DFT results

InB₃N₂P₂ (Pmm2) (+3% biaxial strain parallel to (010), zero out-of-plane strain) was studied in HSE06, where its calculated lowest direct bandgap equals 0.840 eV and its median energy of optical transitions equals 2.783 eV.
Within LDA, C₁₀H₄Cl₄N₂O₂ (C2/c) (at 1.5 GPa) is found to have a calculated lowest direct bandgap of 2.383 eV.
In₇P₄As₃ (R3m) (R3m chemical order, 43% hetero-pairs) was studied in HSE06, where its calculated lowest direct bandgap equals 0.920 eV and its E − E(R3m order, 29% unlike pairs) equals 0.109 meV/atom.
Within LDA, Ge₂Bi₂S₅ (P-3m1) (+2.4% biaxial strain parallel to (0001), zero out-of-plane strain) is found to have a calculated lowest direct bandgap of 0.404 eV.
Within vdW-DF2, BaGa₂Se₄ (Cccm) (biaxially strained by +2.25% in the (010) plane) is found to have a calculated lowest direct bandgap of 1.652 eV.
CCl4 (Fdd2) was studied in DD-PBE0, where its calculated lowest direct bandgap equals 8.004 eV.
Within SCAN0, Ba2AgSbO6 (I4/m) (+1.2% uniaxial strain along [001]) is found to have a calculated lowest direct bandgap of 3.192 eV.
Zn₃S₂Se (P6₃mc) (at 4 GPa) was studied in B3PW91, where its calculated lowest direct bandgap equals 3.368 eV.
Na2BaSrB2O6 (Cm) (+2% biaxial strain in the (100) plane) was studied in r2SCAN+D3(BJ), where its calculated lowest direct bandgap equals 4.220 eV.
Within HSEsol, CH₅NS₂ (Pc) (at 4 GPa) is found to have a calculated lowest direct bandgap of 2.194 eV.
Within HSE06, RbUO₃Cl (P2₁/m) (+2% strain applied along the [100] axis) is found to have a calculated lowest direct bandgap of 3.836 eV.
Within DD-RSH-CAM, C8H20Cu2I2N4S4 (P-1) is found to have a calculated lowest direct bandgap of 4.809 eV.
Within HSE06, Ca₂GeS₄ (P2₁/m) (+2.4% strain along [001], no Poisson relaxation) is found to have a calculated lowest direct bandgap of 3.383 eV, an energy relative to the unstrained structure of 3.219 meV/atom and a σ (uniaxial, tension positive) of 1.851 GPa.
PtZrSe₃Te (Pm) (-0.75% strain applied along the [001] axis) was studied in mTASK, where its calculated lowest direct bandgap equals 0.245 eV.
Within HSE06, AgCdHgBSe₄ (I-4) (+2% strain applied along the [100] axis) is found to have a calculated lowest direct bandgap of 0.872 eV, an energy relative to the unstrained structure of 1.254 meV/atom and a σ (uniaxial, tension positive) of 0.872 GPa.
In₇As₄Sb₃ (R3) was studied in HSE06, where its calculated lowest direct bandgap equals 0.302 eV and its hole conductivity effective mass (directional harmonic mean) equals 0.051 m_0.
Within HSE06+D3, C₄H₅N₃O₂ (P1) (+1% strain applied along the [010] axis) is found to have a calculated lowest direct bandgap of 3.371 eV, a hole conductivity effective mass (directional harmonic mean) of 1.589 m_0, an energy relative to the unstrained structure of 0.044 meV/atom and a σ (uniaxial, tension positive) of 0.298 GPa.
C2H9N11O8 (C2/c) (at 1 GPa) was studied in r2SCAN+rVV10, where its calculated lowest direct bandgap equals 3.282 eV.
Within evGW0@r2SCAN, Sn3Si3N8 (C2) (+1% uniaxial strain along [001]) is found to have a calculated lowest direct bandgap of 3.132 eV.
CsRbH₂ (P4/mmm) (biaxially strained by +2.4% in the (110) plane) was studied in HSE06@PBE, where its calculated lowest direct bandgap equals 3.782 eV.
Within TPSSh, CdGaAlSe2TeS (P1) (on the lattice of MgGaAlSe2TeS) is found to have a calculated lowest direct bandgap of 2.275 eV.
InGaSTe (Ima2) (at 4.5 GPa) was studied in HSE06, where its calculated lowest direct bandgap equals 0.297 eV.
BeMg₂SeTe₂ (Imm2) was studied in HSE06, where its calculated lowest direct bandgap equals 2.529 eV and its median energy of optical transitions equals 6.268 eV.
As measured, SiC (3C, F-43m) has a smallest direct gap of 6.0 eV (298 K). silicon carbide (SiC) (P3m1) was studied in r2SCANh, where its calculated lowest direct bandgap equals 3.613 eV.